Crystal & Symmetry & System & Theory & Remark & Result \\
\hline
Ge2 Mo3 Si1 Ti3 & P31m, #157 & - & r2SCAN & - & a 6.993 Å; unit-cell parameter c 3.273 Å \\
As1 Nb1 O4 & P-1, #2 & ultrathin sheet, 2 monolayers & HSE06+D3 & - & electron affinity 2.98 eV \\
In1 N3 Sc4 & P6$_3$/mmc, #194 & vanadium dopant on a Sc site (3-fold site), 1 out of 24 & r2SCAN & - & a 3.214 Å; unit-cell parameter c 25.03 Å; ⟨d⟩ from the doped site to its 3 NNs 2.041 Å; relative change in mean atomic volume -1.299 % \\
Ca1 Ga2 La2 Ni4 & C2/m, #12 & - & LDA & - & calculated bandgap energy 0.00 eV \\
Ga2 Te5 & I4/m, #87 & W dopant on a Te site ($\mathrm{W_{Te}}$) (4-fold site), 1 out of 20 & r2SCAN+rVV10 & - & total spin moment per cell 4 μ_B; largest single-site spin moment (m$_{max}$) 2.900 μ_B \\
Cu2Al3 & P-3m1 & Cd substituting for Cu, 1 in 12 & PBEsol+D3(BJ) & - & density of states within about 0.4 eV of the Fermi energy 0.294 states/eV per atom \\
LaNbO4 & P2/c & (010) surface, 11.3 Å film & r2SCAN & - & ionization potential (IP) 7.01 eV \\
Ag2 Cu1 & C2/m, #12 & Pd dopant on an Ag site ($\mathrm{Pd_{Ag}}$) (site 3 of 3), 1 out of 24 & SG4 & - & density of states within about 0.4 eV of the Fermi energy 0.303 states/eV per atom \\
(1 0 0) Bi2 Ca1 Rh1 surface & P4/nmm, #129 & t$_{film}$ = 9.0 Å & rev-vdW-DF2 & - & density of states within about 0.2 eV of the Fermi energy 0.338 states/eV per atom \\
(0001) Bi1 O3 Y1 surface & R-3, #148 & t$_{film}$ = 9.8 Å & r2SCAN & - & electron affinity 3.31 eV \\
Fe1 Ir3 & Pm-3m, #221 & Ga dopant on a Fe site ($\mathrm{Ga_{Fe}}$), 1 out of 8 & r2SCAN & - & spin polarisation in the vicinity of the Fermi level 20.19 % \\
Cl3 K1 & P-1, #2 & I dopant on a Cl site ($\mathrm{I_{Cl}}$) (4-fold site), 1 out of 24 & HSE06 & - & calculated widest band gap in the vicinity of the Fermi level 3.105 eV; calculated highest occupied to lowest unoccupied eigenvalue gap 3.105 eV \\
L12 PdCu$_3$ & Pm-3m, #221 & Bi dopant on a Pd site ($\mathrm{Bi_{Pd}}$), 1 out of 8 & PBEsol & - & density of states within about 0.4 eV of the Fermi energy 0.317 states/eV per atom \\
(1 0 0) Co1 Pd2 surface & C2/m, #12 & t$_{film}$ = 9.7 Å & PBEsol & - & density of states within about 0.2 eV of the Fermi energy 1.010 states/eV per atom; spin polarisation in the vicinity of the Fermi level -66.67 %; largest single-site spin moment (m$_{max}$) 2.100 μ_B \\
C1 Si7 & Pm, #6 & - & r2SCAN & - & a 6.038 Å; lattice parameter b 3.623 Å; unit-cell parameter c 6.337 Å; conventional-cell β 90.41 deg \\
Co2 Ge1 Ir2 O12 Pb1 & P31m, #157 & - & r2SCAN & doubtful & magnetization M 0.21 μB per atom \\
As5 P1 Y4 Zr2 & Cm, #8 & - & PBEsol & - & enthalpy of formation -1.48 eV per atom \\
(1 1 0) Rh4 Sc1 surface & I4/m, #87 & t$_{film}$ = 8.6 Å & rev-vdW-DF2 & doubtful: it includes the strain energy of another functional's geometry & surface energy per unit area 2.82 J m⁻² \\
Fe5 Ti4 Zr1 & P4/mmm, #123 & neutral Ti on the Zr site ($\mathrm{Ti_{Zr}}$), 40-atom cell, chemical potentials of the pure elements & BEEF-vdW & doubtful: it includes the strain energy of another functional's geometry & E$_{form}$ -0.62 eV \\
Ga4 Mn1 Pt3 Y2 & P-4m2, #115 & - & r2SCAN & - & density of states within about 0.4 eV of the Fermi energy 0.529 states/eV per atom; spin polarisation in the vicinity of the Fermi level -2.55 %; largest single-site spin moment (m$_{max}$) 3.575 μ_B \\
Ba1 Ga1 In1 Sn2 Sr2 & Imm2, #44 & - & MACE-MPA-0 (machine-learned potential) & - & mixing enthalpy with respect to Imm2 Ba$_3$InGaSn$_2$ and Imm2 Sr$_3$InGaSn$_2$ 17.18 meV/atom \\
Al1 Ge2 In1 Sr1 & P3m1, #156 & - & r2SCAN & - & a 4.373 Å; unit-cell parameter c 7.555 Å \\
Al1 Co2 Si1 & P2$_1$, #4 & - & HSE06 & - & magnetization M 0.28 μB per atom \\
WSeTe & Pmmn & Bi substituting for Se, 1 in 8 & r2SCAN+rVV10 & - & substitution energy 2.35 eV \\